Pt2VTa5 (P-4m2) / AM05 (remark: doubtful: it includes the strain energy of another functional's geometry) / energy of mixing from V3Pt and Ta3Pt in the Pm-3n structure: 19.87 meV/atom
Pt2V3Ta3 (R32) / AM05 (remark: doubtful: it includes the strain energy of another functional's geometry) / energy of mixing from V3Pt and Ta3Pt in the Pm-3n structure: 15.02 meV/atom